Within r2SCAN+rVV10+SOC, PtZn$_2$ [P$\bar{3}$m1] is found to have a density of states within about 0.2 eV of the Fermi level of 0.394 states/eV per atom.

CLu$_3$Sn [Pm$\bar{3}$m] (keeping the Sc$_3$SnC lattice) was studied in DFT (LDA), where its density of states within about 0.2 eV of the Fermi level equals 0.343 states/eV per atom.

S$_2$SnTe$_2$Zr [P3m1] (uniaxial [11$\bar{2}$0] strain of +1.5%) was studied in r2SCAN+D3(BJ), where its density of states within about 0.2 eV of the Fermi level equals 0.147 states/eV per atom, its energy relative to the unstrained cell equals 1.320 meV/atom and its uniaxial stress, positive in tension equals 1.067 GPa.

OsTa$_2$ [P$\bar{3}$m1] was studied in WC, where its density of states within about 0.2 eV of the Fermi level equals 0.400 states/eV per atom.

MnPd$_2$ [C2/m] was studied in BLYP (remark: not the ground state), where its density of states within about 0.2 eV of the Fermi level equals 0.478 states/eV per atom, its spin polarisation near the Fermi level equals -9.09 % and its largest spin moment on one atom equals 3.867 μB. When MnPd2 (orthorhombic, Pnma) is measured, the ordered moment is 4 μB (powder, for Mn, sample with 32 at% Mn, neutron diffraction).

Within DFT-PBEsol, In$_2$Rh [Cmc2$_1$] (uniaxial strain ∥ [001]: +3%, transverse dimensions constant) is found to have a density of states within about 0.2 eV of the Fermi level of 0.401 states/eV per atom, an energy relative to the unstrained cell of 7.816 meV/atom and a uniaxial stress, positive in tension of 3.763 GPa.

LaPtSb [P3m1] was studied in DFT-r2SCAN, where its density of states within about 0.2 eV of the Fermi level equals 0.363 states/eV per atom, its mean Fermi velocity equals 3.679 10⁵ m/s, its Drude plasma energy (mean over directions) equals 2.555 eV, its Drude plasma energy (in the basal plane) equals 2.712 eV, its Drude plasma energy (along c) equals 2.206 eV and its resistivity times mean free path, ρλ (mean over directions) equals 34.63 10⁻¹⁶ Ω m².

Within DFT-PBEsol, PdRh$_2$Ru [P4/mmm] is found to have a density of states within about 0.2 eV of the Fermi level of 1.117 states/eV per atom, a mean Fermi velocity of 4.476 10⁵ m/s, a shear modulus (Hill average) of 149.6 GPa, a Young's modulus (Hill average) of 380.2 GPa, an elastic constant C11 of 539.9 GPa and an elastic constant C12 of 110.5 GPa.

Within DFT-PBEsol, Co5Al4Ge [P4/mmm] is found to have a density of states within about 0.2 eV of the Fermi level of 0.521 states/eV per atom, a spin polarisation near the Fermi level of 26.70 %, a shear modulus (Hill average) of 97.25 GPa, a Young's modulus (Hill average) of 249.7 GPa, an elastic constant C11 of 289.4 GPa and an elastic constant C12 of 142.3 GPa.

As$_2$La$_3$Se [Immm] (keeping the La$_3$As$_2$S lattice) was studied in DFT-HSE06, where its density of states within about 0.2 eV of the Fermi level equals 0.238 states/eV per atom.

GaMnSi [I4/mmm] was studied in WC, where its density of states within about 0.2 eV of the Fermi level equals 0.612 states/eV per atom.

AuCuAl [P3m1] (on the lattice of AuCuZn) was studied in DFT-r2SCAN, where its density of states within about 0.2 eV of the Fermi level equals 0.229 states/eV per atom, its mean Fermi velocity equals 10.78 10⁵ m/s, its Drude plasma energy (mean over directions) equals 7.603 eV, its Drude plasma energy (in the basal plane) equals 8.018 eV, its Drude plasma energy (along c) equals 6.698 eV and its resistivity times mean free path, ρλ (mean over directions) equals 10.20 10⁻¹⁶ Ω m².